| Crystal | Symmetry | System | Functional | Remark | Result |
|---|---|---|---|---|---|
| amorphous indium zinc oxide with an atomic In:Zn ratio of 2:1 | - | O atom (bonded to 3 In and 1 Zn at 2.05 to 2.27 Å), pristine structure from quench run 4 | HSE06 on r2SCAN geometries | such values missed their lab check; a learned potential made the glass | electric quadrupole coupling constant C_Q of the O-17 nucleus 3.89 MHz |
| an O vacancy with added N near the interface of amorphous Al2O3 on amorphous InGa3Zn2O8 | - | 1.1 Å into the amorphous InGa3Zn2O8 from interface 1 | TASK | one site in one model; shallow levels aren't counted; the passivant doesn't stay bonded at the defect; includes a wider rearrangement of the stack; a more oxidized form may be more stable; its depth differs with its charge | stable charge state at the VBM of amorphous InGa$_3$Zn$_2$O$_8$ 5 e |
| Ag3Sn | Pmmn | D0a structure, axes b < c < a, in tension along [001], other stresses relaxed | r2SCAN | not checked against measurements; approximate; only a few wavevectors were tested | ideal strength (true stress, limited by elastic instability) 4.78 GPa; nominal tensile strain at the onset of instability 16.4 % |
| a-InGaZnO$_4$ (cooling rate 3 K/ps) | - | H atom (neighbours Zn at 1.57 Å (which has 3 O), Zn at 1.80 Å (3 O); nearest O at 2.19 and 2.84 Å) at an O vacancy holding one H (charge 0; as H on metal; the missing O was bonded to 2 In and 1 Zn; nearest metals In at 1.9 Å, In at 2.1 Å, Zn at 2.1 Å, Ga at 3.3 Å and Zn at 3.4 Å) | r2SCAN | a learned potential made the glass; it may ionize in a larger cell; this form is never the stable one in HSE06 | l = 0 component of the spin population in the atom's PAW augmentation sphere 0.020 electrons |
| 4H-SiC | - | (N$_{i}$–Ti$_{Si}$) defect complex, 4H polytype, charge 0, Cs symmetry, local vibrational mode: the 2nd highest of 2, mostly of atoms other than the defect's N, in a phonon gap | HSE06 at r2SCAN's lattice | its lab check passed, but had no case like this | ν$_{harm}$ 686 cm⁻¹ |
| substitutional Al (Ni site) at the (111) twin boundary of NiSi in the MnP structure | - | with 2.63 solute atoms per square nanometre | r2SCAN | the solute changed the boundary's structure | shortest Al-Ni contact 2.40 Å; shortest Al-Si contact 2.50 Å; Δδ$_n$ (normal expansion, relative to clean GB) 0.16 Å |
| O diffusion along the coincidence interface of Cu(111) with Ta-terminated trigonal Ta2N(0001) | - | coincidence-site match of 13:9 surface cells, θ = 13.9°, Ta$_2$N strain -1.2%, -1.2% | r2SCAN | this method missed its lab check; an idealized interface | ΔE for moving the solute from its most stable bulk Cu site to the segregation site (negative = downhill) -2.53 eV |
| silicon vacancy (V_Si) in the vicinity of the Si(111)-SiO$_2$ interface | - | 0.7 Å into the Si from interface 2, at a site bonded to 1 O + 3 Si, Fermi level at the VBM of Si, against Si | HSE06 | one site in one model; not checked against measurements | defect formation energy in charge state +1 3.54 eV; defect formation energy in charge state -1 4.37 eV; defect formation energy in charge state -2 5.71 eV |
| rutile SnO$_2$ | P4$_2$/mnm, No. 136 | (V$_{O}$–Zn$_{Sn}$) defect complex, charge +1, spin 1/2, about Cs symmetry, nucleus: Sn with 6 O at 1.99 to 2.17 Å, 2.17 Å from the atom with the most spin | HSE06 | the isotropic part lacks core polarization | a$_{iso}$(¹¹⁹Sn) 126 MHz; ¹¹⁹Sn dipolar hyperfine coupling T (A∥ = a$_{iso}$ + 2T) 6.41 MHz |
| gas-phase reaction Hf(MeCp)2(CH3)2 + Si(OH)(NH2)3 → Hf(OSi(NH2)3)(MeCp)2(CH3) + CH4 | - | second reactant: a molecular model of a silanol on nitride; surface modeled: silicon nitride | PW6B95-D3(BJ)//ωB97X-D3(BJ) | not checked against measurements | ΔH‡(298 K) relative to separated reactants on the singlet surface 0.4 kJ mol⁻¹ |
| Pt interstitial in a-Ta$_{75}$Si$_{25}$ | - | relaxed from the largest voids, site-averaged | r2SCAN | this method missed its lab check; a learned potential made the glass; single hops understate the barrier to diffusion | lowest barrier for a single hop 0.89 eV; solution energy at the easiest hop's saddle against bulk Pt 0.82 eV |
| reaction Ru(C6H6)(chd)* + O* → Ru(cyclo[CH2CHCHCHCHCH])(C6H6)* + OH* on Ru(10-11) | - | chd: 1,3-cyclohexadiene | harmonic transition-state theory on r2SCAN+rVV10//rev-vdW-DF2 | the same calculation in rev-vdW-DF2 missed its lab check on barriers | base-10 logarithm of the per-site forward rate constant in s⁻¹ at 200 °C and unit coverages -9.1; base-10 logarithm of the per-site forward rate constant in s⁻¹ at 300 °C and unit coverages -5.1; base-10 logarithm of the per-site forward rate constant in s⁻¹ at 400 °C and unit coverages -2.3 |